Simulation summary

At the rev-vdW-DF2 level, Ru at the CSL interface of Ir(111) with two graphene layers (one solute per 0.83 nm² of interface, 13:16 surface-cell match, rotation angle 13.9°, graphene under -0.5% and -0.5% in-plane strain) (remark: the same calculation in r2SCAN missed its lab check; an idealized interface, with no sites tried inside the graphene) shows a Rice-Wang strengthening energy per solute atom (negative if embrittling) with the solute on the graphene fracture surface of 5.54 eV.

At the DFT-r2SCAN level, Ag at the Σ13 (31-40)[0001] symmetric tilt grain boundary in hcp Ru (one solute atom per 0.83 nm²) (remark: only its sign was checked against measurements; the host has moments that may be an artifact) shows a change in Griffith work of interfacial separation per solute atom (Rice-Wang, negative if embrittling), solute at the energetically preferred site on either fracture surface of -1.35 eV and a ΔW_sep (solute at its lowest-energy fracture-surface site) of -0.26 J m-2.

At the DFT-PBEsol level, Sn at the Σ3 symmetric tilt boundary with (111) boundary plane and [1-10] tilt axis in fcc Ir (solute coverage of one atom per 0.77 nm²) (remark: only its sign in r2SCAN was checked against measurements) shows a change in Griffith work of interfacial separation per solute atom (Rice-Wang, negative if embrittling), solute at the energetically preferred site on either fracture surface of -2.03 eV.

At the DFT-r2SCAN level, substitutional Mn on Mo sites at the MoSi2(110)/TaN(0001) interface (tetragonal MoSi2, Ta-terminated WC-type TaN) (one impurity atom per 0.71 nm², near-coincidence match of 4:9 surface cells, in-plane rotation 0.1°, misfit accommodated by straining TaN 2.8% and 2.5%) (remark: this method missed its lab check; an idealized interface, with no sites tried inside the TaN; the host has moments that may be an artifact; the conductor would break within itself first) shows a Rice-Wang change in work of separation per solute atom, solute on the TaN fracture surface (negative if embrittling) of 1.06 eV and a change in Griffith work of interfacial separation due to the solute, per unit area, solute on the TaN free surface after cleavage of 0.24 J m-2.

At the DFT-PBEsol level, Ta at the Rh(111)‖3C-SiC(111) coincidence interface, SiC being Si-terminated (one impurity atom per 0.75 nm², near-coincidence match of 4:3 surface cells, in-plane rotation 30°, misfit accommodated by straining SiC 0.7% and 0.7%) (remark: the same calculation in r2SCAN missed its lab check; an idealized interface, with no sites tried inside the SiC; the conductor would break within itself first) shows a Rice-Wang change in work of separation per solute atom, solute on the Rh fracture surface (negative if embrittling) of -0.28 eV.

According to RPBE, Au at the Σ19 (116) symmetric tilt grain boundary about [1-10] in bcc Mo (solute coverage of one atom per 0.61 nm²) (remark: only its sign in r2SCAN was checked against measurements) has a Rice-Wang change in work of separation per solute atom, solute left in its as-cleaved position (negative if embrittling) of -0.71 eV.

According to DFT-PBEsol, Cr at the coincidence interface of Cu(111) with Ru(0001) (one solute atom per 0.72 nm², matched at 13:12 surface cells, rotated by 16.1°, Ru strained by -2.7% and -2.7%) (remark: the same calculation in r2SCAN missed its lab check; an idealized interface, with no sites tried inside the Ru; the conductor would break within itself first) has a Rice-Wang change in work of separation per solute atom, solute on the Cu fracture surface (negative if embrittling) of 0.52 eV.

At the DFT-PBEsol level, As in place of Si at the coincidence heterointerface of tetragonal MoSi2(110) and O-terminated trigonal α-quartz SiO2(0001) (one impurity atom per 1.59 nm², near-coincidence match of 9:7 surface cells, in-plane rotation 19°, misfit accommodated by straining SiO2 4.4% and 4%) (remark: the same calculation in r2SCAN missed its lab check; an idealized interface, with no sites tried inside the SiO2; the partner has distorted; the conductor would break within itself first; the fracture surfaces are metastable; the bare oxygen-rich face may have a lower form) shows a Rice-Wang change in work of separation per solute atom, solute on the MoSi2 fracture surface (negative if embrittling) of -1.47 eV.